Computed values

* WS2, sheet, +1% biaxial strain in its plane: GGA-PBEsol strain energy per atom 3.380 meV per atom, average in-plane stress (tensile positive) 1.857 N/m
* kesterite copper zinc tin selenide, -2% [110] uniaxial strain: GGA-PBEsol strain energy per atom 2.092 meV per atom, uniaxial stress (+ tensile, − compressive) -1.447 GPa
* corundum-type diindium trioxide (No. 167), +2% biaxial (0001) strain at constant perpendicular cell length: PET-OMAD-S (machine-learned potential) strain energy per atom 12.59 meV per atom, average in-plane stress (tensile positive) 7.495 GPa
* IrCo₃ (No. 187), (0001) in-plane biaxial strain of -1%: PET-OMat-S (machine-learned potential) strain energy per atom 3.516 meV per atom, average in-plane stress (tensile positive) -4.771 GPa
* NaCl-type lithium hydride, +2% biaxial (001) strain at constant perpendicular cell length: GGA-PBEsol strain energy per atom 1.315 meV per atom, average in-plane stress (tensile positive) 1.845 GPa
* Al3GaBi4 (P-43m), +1% biaxial strain in the (001) plane: PET-MAD-S 1.6 (machine-learned potential) strain energy per atom 1.132 meV per atom, average in-plane stress (tensile positive) 0.598 GPa
* AgCu (No. 156), -2.25% biaxial (112̄0) strain at constant perpendicular cell length: LDA (remark: doubtful) strain energy per atom 16.30 meV per atom
* InGa3Te4 (P3m1), +1.6% biaxial strain in the (0001) plane, other dimensions held: PBE+D3(BJ) strain energy per atom 3.821 meV per atom, average in-plane stress (tensile positive) 1.240 GPa
* Na₄SnO₃ (No. 9), (100) in-plane biaxial strain of -2.4%: MACE-MPA-0+D3(BJ) (machine-learned potential) strain energy per atom 4.603 meV per atom, average in-plane stress (tensile positive) -1.948 GPa
* ZrMoS4, sheet, +1.2% biaxial strain in its plane: GGA-PBE strain energy per atom 3.708 meV per atom, average in-plane stress (tensile positive) 1.451 N/m
* Fe (elemental iron) (No. 139), +1.6% uniaxial deformation along [100], cell otherwise fixed: SevenNet-0 (machine-learned potential) (remark: doubtful) strain energy per atom 1.379 meV per atom, uniaxial stress (+ tensile, − compressive) 2.489 GPa
* PbCdSeTe (No. 160), -0.8% [0001] uniaxial strain: revTPSS strain energy per atom 0.213 meV per atom, uniaxial stress (+ tensile, − compressive) -0.301 GPa